When V3Ca5O13 [P-6, no. 174] is calculated with r2SCAN+U, the volume is 14.1 Å³ per atom.
We ran HSE06 hybrid DFT on SrHf7O15 [P-1] and found that its calculated least direct gap is 5.91 eV and its calculated band gap with spin-orbit coupling is 5.87 eV.
We ran DFT-LDA on TiHfSc7NaN10 [R3m, no. 160] and found that its density is 5.32 g/cm³, its energy above competing phases is 45 meV/atom and its states at Fermi level is 0.04 per eV per atom.
We ran r2SCAN meta-GGA on CsIrPtSiAs [Imm2] and found that its volume is 24.2 Å³ per atom.
We ran r2SCAN+rVV10 on PdSnTe3 [R-3m] and found that its net moment is 0.00 μB per atom.
When HfInNaTeSe6 [C2, no. 5] is calculated with r2SCAN+rVV10, the density is 5.56 g/cm³ and the cohesive energy is 3.75 eV/atom.
When Ru4Ca3Si4 [I4/mmm, no. 139] is calculated with r2SCAN meta-GGA, the volume is 18.5 Å³ per atom.
We ran r2SCAN+rVV10 on RbGaSe3 [Cc] and found that its shear modulus is 7 GPa and its Young's modulus is 20 GPa.